Crystal; Symmetry; System; Theory; Remark; Ionization energy [eV]
α-trigermanium tetranitride (0001); -; 3 N termination above 3 Ge, from the bulk band edges; r²SCAN; -; 6.78
trigonal Mg5P4Sr (10-10); P-3m1, #164; a half-occupied layer of SrMg termination above Mg2P2, from the bulk band edges; HSE06; -; 3.52
monoclinic F7PaRb2 (10-1); C2/c, #15; F termination above Rb, from the bulk band edges; HSE06; -; 9.13
rhombohedral Ba4HfO6 (01-12); R-3c, #167; a half-occupied layer of Ba termination above O, from the bulk band edges; HSE06; -; 2.63
hexagonal CuLa3Se7Sn (10-10); P63, #173; Se termination above Se and La, from the bulk band edges; HSE06; -; 5.88
monoclinic LuO4W (001); P2/c, #13; a half-occupied layer of O termination above a half-occupied layer of O and O, from the bulk band edges; r2SCAN+U; -; 5.38
pyroxmangite (manganese(II) metasilicate); P-1, #2; (100) slab, O (out of MnO3) termination above Mn (out of MnO), O (out of MnO), MnO2 (out of MnO3) and Si, from the bulk band edges; HSE06; -; 6.80
monoclinic barium trimolybdate (10-1); P21/c, #14; 2 O termination above O, Mo, MoO, O, a half-occupied layer of O, Ba, O, Mo, 2 O, O, 2 O, O and Mo, pattern: 1 of 2 that end so, from the bulk band edges; r²SCAN; -; 8.72
orthorhombic CsS4SiSm (001); P212121, #19; Cs termination above S, from the bulk band edges; r2SCAN+rVV10; 4f levels left out; 4.05
BaTe2; Pnma; (001) surface, ending in Te over Ba, from the bulk band edges; r2SCAN+rVV10; -; 3.99
tetragonal AgAl2CuSe4 (001); I-42m, #121; Cu (out of AgCu) termination above 2 Se, from the bulk band edges; HSE06; -; 5.44
monoclinic BaF6Ge2 (11-1); C2/c, #15; F termination above F (out of GeF), Ge (out of GeF) and F, from the bulk band edges; HSE06; -; 7.18
orthorhombic C3Ca3Cl2 (100); Cmcm, #63; C3Ca3Cl2 termination above C3Ca3Cl2, from the bulk band edges; r²SCAN; -; 3.94
rhombohedral BO3Rh (10-11); R-3c, #167; a half-occupied layer of BO termination above O, from the bulk band edges; r²SCAN; -; 6.27
triclinic Al2MnSSe3 (001); P1, #1; a half-occupied layer of Al termination above 2 Se, from the bulk band edges; HSE06; -; 7.84
orthorhombic-I ZrO2; Pbca; (112) surface, ending in O over 2 O, from the bulk band edges; HSE06; -; 7.78